Simulation summary

compound, symmetry, system, functional, result
TiPt, Pm3̄m, at the lattice parameters of HfPt, LDA, density of states N(E) averaged over approximately E_F ± 0.2 eV 1.544 states/eV per atom; mean Fermi speed 3.603 10⁵ m/s
Fe₂PtPd, I4/mmm, -, optB88-vdW, net magnetic moment μ 1.66 μB/atom